With PW91, we obtain for a two-dimensional structure of SnSe an ionization potential of 4.43 eV.
With r²SCAN, we obtain for a two-dimensional structure of CaH₂O₂ an ionization potential of 5.21 eV.
Calculations on a sheet of BiInSe3 with PBE+D3(BJ) (remark: doubtful) yield an ionization potential of 5.72 eV.
Calculations on a two-dimensional structure of AlB₃N₂P₂ (strained +1.5% along both in-plane axes) with GGA-PBE (remark: doubtful) yield an ionization potential of 5.47 eV.
Calculations on a two-dimensional structure of Al₂TeSe with PBEsol+D3(BJ) yield an ionization potential of 5.57 eV.
Calculations on a sheet of ZrSn2PtSe8 (+2.25% biaxial strain in its plane) with GGA-PBE yield an ionization potential of 5.99 eV.
Calculations on a two-dimensional structure of Ge₂SSe with LAK (remark: doubtful) yield an ionization potential of 4.26 eV.
With GGA-PBEsol, we obtain for a two-dimensional structure of WMoO₄ an ionization potential of 6.56 eV.
Calculations on a two-dimensional structure of YOBr (lattice parameters set to SbOBr values) with r²SCAN yield an ionization potential of 7.54 eV.
With GGA-PBEsol, we obtain for a sheet of In4TeSeS2 (-2% uniaxial strain in its plane, at right angles to a shortest lattice vector) (remark: doubtful) an ionization potential of 5.88 eV.
Calculations on a two-dimensional structure of SbInSeTe₂ with GGA-PBE (remark: doubtful) yield an ionization potential of 4.90 eV.
Calculations on a sheet of WCrO6 (+2% biaxial strain in its plane) with GGA-PBEsol (remark: doubtful) yield an ionization potential of 9.02 eV.
With GGA-PBE, we obtain for a two-dimensional structure of SnO an ionization potential of 5.36 eV.
With GGA-PBEsol, we obtain for a two-dimensional structure of SnSiSSe₃ (lattice parameters set to SnGeSSe₃ values) (remark: doubtful) an ionization potential of 5.99 eV.
Calculations on a two-dimensional structure of ZrSSe with MS2 (remark: doubtful) yield an ionization potential of 6.12 eV.
Calculations on a two-dimensional structure of MoSSe (strained +2% along both in-plane axes) with GGA-PBE (remark: doubtful) yield an ionization potential of 5.33 eV.
With MS2, we obtain for a sheet of CdI2 (+1.6% biaxial strain in its plane) an ionization potential of 6.67 eV.
Calculations on a sheet of Hf2Se3S (+0.8% uniaxial strain along a shortest lattice vector) with revTPSS yield an ionization potential of 5.69 eV.
Calculations on a sheet of BiSbSe2Te (+2% biaxial strain in its plane) with HSE06@PBE yield an ionization potential of 6.09 eV.
With rSCAN, we obtain for a sheet of Tl2ClI (+3% biaxial strain in its plane) (remark: doubtful) an ionization potential of 5.49 eV.
Calculations on a two-dimensional structure of Mo₂S₂SeTe with r²SCAN (remark: doubtful) yield an ionization potential of 4.92 eV.
With PBE+U, we obtain for a two-dimensional structure of CdZnI₄ an ionization potential of 6.11 eV.
With GGA-PBE, we obtain for a two-dimensional structure of ZrAsBr (remark: doubtful) an ionization potential of 6.17 eV.
With GGA-PBE, we obtain for a two-dimensional structure of HfSe₃ (lattice parameters set to HfTe₃ values) an ionization potential of 5.28 eV.